Simulation summary

With r2SCAN+SOC, we obtain for a neutral native N interstitial (N_i) in hexagonal Ti4SnN2O in P-6m2 (32-atom cell, μi = μi(pure element)) (remark: doubtful: it includes the strain energy of another functional's geometry) a formation energy of 1.07 eV.